## potassium dichloroiodate in R-3m, rhombohedral
HSE06 results
calculated widest band gap in the vicinity of the Fermi level: 3.262 eV
calculated energy gap between occupied and unoccupied states: 3.262 eV

## LaLuRh5B4 in Fmm2, orthorhombic
LAK results
remark: doubtful: it includes the strain energy of another functional's geometry
formation energy per atom: -0.67 eV/atom

## niobium oxide dibromide in P-1, triclinic, sheet, 1 layer thick
MACE-MPA-0+D3(BJ) (machine-learned potential) results
remark: doubtful
cleaving energy: 0.28 J m-2

## Pd2CuSn in P4/mmm, tetragonal
r2SCAN results
lattice parameter along the a axis: 4.028 Å
length of lattice vector c: 3.786 Å

## Pd7Sn8 in P2/m, monoclinic
r2SCAN results
volume per atom: 20.1 Å^3/atom

## (11-20)-oriented ScPd2AgGa2 surface in P-3m1, trigonal, film 8.8 angstroms in thickness
LDA results
remark: doubtful: it includes the strain energy of another functional's geometry
surface energy per unit area: 1.65 J m-2

## cubic calcium fluoride, Ba_Ca, doped with 6.25% barium
r2SCAN results
calculated widest band gap in the vicinity of the Fermi level: 7.913 eV
calculated energy gap between occupied and unoccupied states: 7.913 eV
observed: undoped CaF2 (fluorite, Fm-3m): band gap 12.0 eV

## Ru2B3 in P6_3/mmc, hexagonal, Al_B (6-fold site), sublattice concentration 1/24
r2SCAN+D3(BJ) results
density of electronic states g(E) within roughly 0.4 eV on either side of the Fermi level: 0.216 states/eV per atom

## Fr3Cu3Sb2 in R-3m, rhombohedral
PET-MAD-S 1.6 (machine-learned potential) results
elastic stiffness constant C44: 6.55 GPa
maximum zone-centre phonon frequency ω_max of the modelled cell: 240.4 1/cm
Poisson's ratio νH in the Hill approximation: 0.405
polycrystalline longitudinal sound velocity: 2.152 km/s
transverse wave speed cT in a polycrystalline solid: 0.860 km/s
Debye temperature from elastic wave velocities: 88.23 K

## (101)-oriented Ru2IrSi3 surface in P4/mmm, tetragonal, film 8.4 angstroms in thickness
r2SCAN results
work function φ: 4.54 eV

## Pd7Ni in Fm-3m, cubic, Ag_Ni, sublattice concentration 1/4
PBEsol results
spin polarisation of the electronic states near the Fermi level: -24.37 %

## PtSnMoS6 in P312, trigonal, sheet, 1 layer thick
HSE12s results
CBM depth below vacuum: 5.55 eV

## Mg4ZrAg5 in P4/mmm
r2SCAN+SOC results
remark: doubtful: it includes the strain energy of another functional's geometry
formation energy per atom: -0.17 eV/atom

## zinc-blende ZnS, Au_Zn, doped with 3.7% gold
TM results
calculated widest band gap in the vicinity of the Fermi level: 1.756 eV
calculated energy gap between occupied and unoccupied states: 0.000 eV
observed: undoped ZnS (zincblende, F-43m): band gap 3.68 eV (300 K)

## MgIrP in Pnma
LDA results
density of electronic states g(E) within roughly 0.4 eV on either side of the Fermi level: 0.329 states/eV per atom

## Y5AgIn4 in P4/mmm, tetragonal
PBEsol results
bulk elastic modulus: 67 GPa